Simulation summary

When the aqueous cleavage of the Ti-N bond of Ti(OOH)(OH)2-NHTi(OH)3 (a cluster model of titanium nitride in peroxide) by H2O2 (keeping its O-O bond) (extra explicit waters: 3, etchant: 1 M, path: new group binds to the metal first) is calculated with ωB97M-V/SMD//B3LYP-D4 (remark: this method missed its lab check; the vibrations don't confirm a saddle; the metal has fewer neighbors than in many solids, so may react far more easily than its film; the metal may hold too few waters; ωB97M-V's barriers on metals are below measured ones; forms with a further bridge, which can be much lower, were left out), the gas-phase electronic contribution to the activation free energy at 25 °C is 125.9 kJ mol⁻¹, the ΔΔG‡_solv (continuum model, 25 °C) is -61.0 kJ mol⁻¹, the contribution of the zero-point energy change to the free energy of activation at 25 °C is -13.5 kJ mol⁻¹, the thermal enthalpy component of the free energy barrier at 25 °C is 1.1 kJ mol⁻¹ and the contribution of the entropy of activation to ΔG‡ at 25 °C (−TΔS‡) is -3.1 kJ mol⁻¹.
When the loss of one H atom from adsorbed CH3OH to the Ir(111) surface, leaving CH3O* and H*, at a CH2CHCH2 precoverage of 2.9 per nm² (A = 1.03 nm²) is calculated with harmonic transition-state theory on RPBE//rev-vdW-DF2 (remark: the reactant is unbound in this method, so this means little), the log10 of the rate constant of the forward reaction in s⁻¹ at 200 °C is 3.0, the log10 of the rate constant of the forward reaction in s⁻¹ at 300 °C is 4.5 and the log10 of the rate constant of the forward reaction in s⁻¹ at 400 °C is 5.6.
When a complex of Zr incorporated on the Hf sublattice and the O self-interstitial in baddeleyite-type HfO2 (charge -1, spin 1/2, about C1 symmetry, nucleus: O with 2 O at 2.03 to 2.31 Å, 2 Hf at 2.10 to 2.18 Å and 1 Zr at 2.35 Å, part of the defect and with the most spin) is calculated with r²SCAN on HSE06 geometries (remark: this charge is never the stable one; in a test radical the isotropic part was over 25% off the all-electron value), the isotropic ¹⁷O hyperfine constant A_iso is -87.2 MHz and the ¹⁷O anisotropic hfi parameter (A∥ − a)/2 is -93.0 MHz.
We ran ωB97X-D3(BJ) on the transition state of the gas-phase ligand exchange Ta(N(CH3)2)5 + SiH2Cl2 → Ta(N(CH3)2)4Cl + SiH2ClN(CH3)2 (singlet PES, step 2/2) and found that its silicon–nitrogen distance for the bond that the reaction forms is 1.89 Å and its MBO(Si–N) for the bond formed during the reaction is 0.75.
We ran PBEsol ΔSCF on r²SCAN+rVV10 geometries on a Cl atom (in AlCl2; bonded to Al) of the adsorbed product of the step AlCl3 → AlCl2* + Cl* on bare Cu(111) (coverage 1.14 per nm²) (remark: its lab check passed, but had no case like this; the product may have lower forms) and found that its BE(Cl 2p3/2) relative to the Fermi edge with single-line experimental calibration is 198.62 eV.
We ran rev-vdW-DF2 on the reaction SiH2I2* → SiHI2* + H* on Si-terminated C54-TiSi2(111) precovered with 4.4 CH3CH(CH3)O per nm² (1.36 nm² cell) (remark: not checked against measurements; the surface itself rearranges; the layer rearranges into a lower form than its reference; an adsorbed state may be short-lived; the layer rearranges into a higher form than its reference, and a lower one may exist; the layer has a lower arrangement that the search missed; the search may have missed a lower arrangement of the layer) and found that its ΔE_rxn (species adsorbed separately) is 0.61 eV.
When Ir incorporated on the Ga sublattice in corundum-type Ga2O3 is calculated with DFT-HSE06, the ZPL position for hole capture by a center of charge 0 is 2.40 eV, the relaxation energy for hole capture in charge state 0 is 0.81 eV, the mean energy of the phonons coupled to hole capture by a centre of charge 0 is 74 meV, the lower bound to the Huang-Rhys S factor for hole capture at a centre in charge state 0 is 10.9, the classical barrier for nonradiative hole capture in charge state 0 is 0.78 eV and the peak photon energy emitted if hole capture by the 0 charge state is radiative is 1.59 eV.
We ran PBEsol ΔSCF on r²SCAN+rVV10 geometries on a Si atom (in a molecule with no bond to the surface; bonded to O and 3 C) of intact adsorbed SiMe3(OMe) on Ru(0001), with a quarter layer of O in hcp hollows (2×2) (coverage 0.99 per nm²) (remark: its lab check passed, but had no case like this; the hole is probably overscreened in this small cell) and found that its BE(Si 2p3/2) relative to the Fermi edge with single-line experimental calibration is 100.88 eV.
When the reaction Ge2H6(g) → Ge2H5* + H* (dissociative adsorption) at the two atoms of the upper terrace's last dimer (bare Si and bare Si) on otherwise H-passivated Si(001)-2×1 surface with rebonded SB steps (surface supercell of 4.73 nm²) is calculated with r²SCAN+rVV10, the new Ge-Si bond length in the product is 2.39 Å and the new H-Si bond length in the product is 1.49 Å.
When a Zn atom (bonded to 4 O; 3.69 Å from the defect) at interstitial H (charge -1; as H on metal; nearest metals Ga at 1.6 Å, Ga at 2.7 Å, Ga at 2.9 Å, Zn at 3.2 Å and Zn at 3.4 Å) in amorphous oxide with a metal composition of In:Ga:Zn = 1:2:1 is calculated with LAK on r²SCAN geometries (remark: such values missed their lab check; a learned potential made the glass; usually not the lowest form at this charge), the nuclear quadrupole coupling constant C_Q of ⁶⁷Zn is 12.2 MHz.
We ran harmonic transition-state theory on optB88-vdW//rev-vdW-DF2 on Rh(acac)3(ad) → Rh(acac)2(ad) + acac(ad) at the rhodium (100) surface (acac: acetylacetonate) (remark: the same calculation in rev-vdW-DF2 missed its lab check on barriers; DFT didn't follow the whole path) and found that its log10 of the rate constant of the forward reaction in s⁻¹ at 200 °C is 6.2, its log10 of the rate constant of the forward reaction in s⁻¹ at 300 °C is 7.4, its log10 of the rate constant of the forward reaction in s⁻¹ at 400 °C is 8.2, its log₁₀(k_−1/s⁻¹), reverse step, per site with θ = 1 for each reacting adsorbate, T = 300 °C is -6.6 and its base-10 logarithm of the reactive sticking coefficient at 300 °C is 0.0.
When Zn on Al's site next to interstitial H in wurtzite AlN (P63mc) (net spin 0 μB at charge 0 and 1 μB at charge -1, in a metastable form at charge 0) is calculated with DD-r²SCAN (remark: one charge is never the lowest (negative U); such values missed their lab check), the relaxation energy in charge state 0, from the equilibrium geometry of charge state -1 is 4.42 eV.
When the etch step (*N)2SiF2 + COF2(g) → (*N)SiF3 + *N(COF) (COF2 breaking the Si-N back bond; once the site has reacted with 1 HF; the site also has a dative bond to *NH2) on F/NH-terminated β-Si3N4(0001) (6.0 F/nm², 6.0 NH/nm²) (in-plane cell area of 1.50 nm²) is calculated with HSE06-D3(BJ)//r²SCAN+rVV10 (remark: one edge is a state of the slab's back), the calculated pre-reaction bandgap of the thin slab with surface states is 5.00 eV, the pre-reaction highest occupied energy level of the slab with respect to vacuum is -7.13 eV, the pre-reaction lowest unoccupied energy level of the slab with respect to vacuum is -2.13 eV, the calculated energy gap Eg of the thin slab with its surface states at the transition state is 4.97 eV and the calculated thin-slab band gap including surface states with the products adsorbed is 4.97 eV.
When Nb on Zr's site next to Sr on Zr's site in monoclinic ZrO2 (P21/c) (charge -2, spin 1/2, about C1 symmetry, nucleus: O with 3 Zr at 2.07 to 2.34 Å and 1 Nb at 2.29 Å, 2.29 Å from the atom with the most spin) is calculated with DFT-HSE06, the isotropic ¹⁷O hyperfine constant A_iso is -0.64 MHz, the ¹⁷O anisotropic hfi parameter (A∥ − a)/2 is -2.91 MHz, the Voronoi atomic spin population ρ is 0.027 electrons and the integrated p spin density inside the atomic PAW sphere is 0.005 electrons.
When W incorporated on the Al sublattice in α-Al2O3 (total magnetic moment 2 μB for q = -1 and 1 μB for q = -2) is calculated with DD-r²SCAN (remark: one charge is never the lowest (negative U); a lower state was found), the configuration coordinate displacement ΔQ for the -1/-2 transition is 5.77 amu^½ Å and the maximum ionic displacement between the -1 and -2 charge states is 0.53 Å.
We ran PBEsol on rescaled r²SCAN geometries on a self-supporting film (orientation (10-10), thickness 0.44 nm) of Pd2Al3 (P-3m1) (thickness 4 atomic layers, two Al-terminated surfaces, T = 300 K, I ∥ [1-210]) (remark: not checked against measurements; very sensitive to the Fermi level) and found that its G_ball/W (ΔEF = -0.2 eV) is 2.27 G₀/nm, its G_ball/W (ΔEF = -0.1 eV) is 1.35 G₀/nm, its G_ball/W (ΔEF = +0.1 eV) is 4.59 G₀/nm and its G_ball/W (ΔEF = +0.2 eV) is 4.73 G₀/nm.
We ran DFT-HSE06 on C on N's site in GaAl7N8 (Cm) (an ordered alloy, on the 2a site with 3 Al + 1 Ga neighbours at a mean 1.91 Å) (remark: a charge may not be stable; not checked against measurements) and found that its most positive stable charge is 3 e.
We ran HSE06-D3(BJ)//r²SCAN+rVV10 on the etch step (*O)3Si(NH2) + H2O(g) → (*O)2Si(NH2)(OH) + *OH (H2O breaking the Si-O back bond) on α-cristobalite SiO2(101) surface with 4.9 single silanols/nm² (in-plane cell area of 1.63 nm²) (remark: r2SCAN+rVV10 missed its lab check on barriers) and found that its activation energy Ea with respect to the adsorbed reactant state is 1.83 eV.
We ran r²SCAN+rVV10//rev-vdW-DF2 on Al(acac)(CH3)(ads) → Al(CH3)(ads) + acac(ads) on Mo(111) (acac: acetylacetonate) (remark: this method puts whole depositions too far uphill) and found that its ΔE_rxn (species adsorbed separately) is 0.22 eV.
When Ni incorporated on the Sn sublattice in tetragonal rutile SnO2 (charge +1, spin 1/2, about C2v symmetry, nucleus: O with 1 Ni at 1.91 Å and 2 Sn at 2.09 to 2.11 Å, 2.66 Å from the atom with the most spin, mean of 4 alike) is calculated with DD-PBE0 on HSE06 geometries, the isotropic ¹⁷O hyperfine constant A_iso is -3.00 MHz, the ¹⁷O anisotropic hfi parameter (A∥ − a)/2 is -5.06 MHz, the quadrupolar coupling constant χ of oxygen-17 is 8.87 MHz and the Voronoi atomic spin population ρ is 0.022 electrons.
When an O atom (bonded to 3 In at 2.09 to 2.14 Å) in amorphous In2O3 (non-defective cell, melt-quench realization 7) is calculated with LAK on r²SCAN geometries (remark: such values missed their lab check; a learned potential made the glass), the NQCC C_Q for ¹⁷O is 3.85 MHz.
When the reaction InCl3(g) → InCl2* + Cl* (dissociative adsorption; InCl2 goes to the Ge rest atom and Cl to the Ge adatom) at an adatom and the nearest rest atom (bare Ge and bare Ge) on clean Ge(111)-2×2 with adatoms (1.66 nm² cell) is calculated with r²SCAN+rVV10, the ZPE contribution to the adsorption energy of the precursor state before reaction is 0.02 eV and the zero-point energy correction to the reaction energy from the separated reactants to the product is 0.03 eV.
When the O primary knock-on atom (PKA) in InGaZnO4 (layered Ga/Zn-ordered phase, b < a < c, coordinated to 1 Ga + 3 In, 182 atoms, T = 0 K, direction about 3° from [100] at 62° to the closest bond, passing 0.9 Å from the In atom 3.9 Å along the path, one run at 14.3 eV recoil) is calculated with HSE06 on r²SCAN geometries (remark: not checked against measurements; may be off, as a trajectory didn't conserve energy well; may depend on the k-points and the cell's size), the maximum potential energy along the trajectory relative to the perfect crystal is 11.28 eV.
When an O atom (neighbours Ga at 1.88 Å (which has 4 O), In at 2.09 Å (5 O), In at 2.13 Å (5 O); 2.59 Å from the defect) at an O vacancy (charge +2; the missing O was bonded to 4 In; nearest metals In at 2.1 Å, In at 2.2 Å, In at 2.4 Å, In at 2.7 Å and In at 3.2 Å) in amorphous In-Ga-O with In:Ga = 2:1 (broadening = 1 eV, energy calibrated to expt. ZnO peak) is calculated with r²SCAN with half a core hole (remark: not checked against measurements; a learned potential made the glass), the X-ray absorption cross-section σ at O K-edge peak 1 of 3 is 0.94 Mb, the O K-edge XAS peak cross-section (peak 2 of 3) is 0.87 Mb and the peak absorption cross section σ_peak at the oxygen K edge (3rd peak out of 3) is 0.75 Mb.
When B on Ga's site next to interstitial F in wurtzite GaN (P63mc) (charge 0, spin 1/2, about Cs symmetry, nucleus: Ga with 4 N at 1.94 to 1.96 Å, 2.97 Å from the atom with the most spin, mean of 2 alike) is calculated with DD-PBE0 on HSE06 geometries, the nuclear quadrupole coupling constant (NQCC) of gallium-69 is 6.51 MHz and the Voronoi atomic spin population ρ is 0.001 electrons.
We ran harmonic transition-state theory on optB88-vdW//rev-vdW-DF2 on surface decomposition of SiBr2N(CH3)2* to SiBrN(CH3)2* + Br* on the Si termination of Mo5Si3(110) (remark: the same calculation in rev-vdW-DF2 missed its lab check on barriers) and found that its log10 of the rate constant of the forward reaction in s⁻¹ at 200 °C is 9.8, its log10 of the rate constant of the forward reaction in s⁻¹ at 300 °C is 10.4, its log10 of the rate constant of the forward reaction in s⁻¹ at 400 °C is 10.8 and its log₁₀(k_−1/s⁻¹), reverse step, per site with θ = 1 for each reacting adsorbate, T = 300 °C is 2.4.
When PtSi (Pnma) (MnP prototype, b < a < c setting, [001] tensile loading, other stresses relaxed to zero) is calculated with DFT-PBEsol (remark: in r2SCAN the structure is unstable, or nearly so, even before it's strained), the true tensile stress at 13.8% strain is 16.0 GPa, the true tensile stress at 14.4% strain is 15.9 GPa and the true tensile stress at 15% strain is 15.1 GPa.
We ran rev-vdW-DF2//r²SCAN+rVV10 on the reaction Te (adatom) + P (top layer) → Te (top layer) + P (adatom) (an adatom's exchange into the top layer) on unpassivated clean InP(110) surface (surface supercell of 1.47 nm²) (remark: not checked against measurements) and found that its E_rxn is 0.21 eV.
We ran PBEsol on rescaled r²SCAN geometries on an isolated [111] wire in vacuum, 1.56 nm in diameter, of IrAl (Pm-3m) (74-atom Al37Ir37 repeat unit, axial transport at 300 K) (remark: not checked against measurements) and found that its conductivity relative to bulk at the same constant relaxation time is 0.539.
We ran optB86b-vdW on r²SCAN geometries on Be diffusion by exchange with a vacancy in ZrN (Fm-3m) (on the N sublattice, in a pair with one N vacancy) (remark: not checked against measurements) and found that its solute–vacancy binding energy (positive = attractive) is 0.21 eV.
When a Ga atom (bonded to 4 O; 3.68 Å from the defect) at an O vacancy (charge 0; the missing O was bonded to 2 Ga and 1 Zn; nearest metals Ga at 1.5 Å, Ga at 1.6 Å, Zn at 2.4 Å, Zn at 3.1 Å and Ga at 3.2 Å) in amorphous Ga-Zn-O with Ga:Zn = 2:1 is calculated with LAK on r²SCAN geometries (remark: such values missed their lab check; a learned potential made the glass), the quadrupole interaction constant C_Q of the ⁷¹Ga nucleus is -15.1 MHz.
We ran r²SCAN with semicore states on an O atom (bonded to 1 Ga and 3 Zn at 1.89 to 2.00 Å) in amorphous In-Ga-Zn oxide (In:Ga:Zn = 1:3:2) (defect-free, quenched sample 8) (remark: such values missed their lab check; a learned potential made the glass) and found that its NQCC C_Q for ¹⁷O is 1.62 MHz.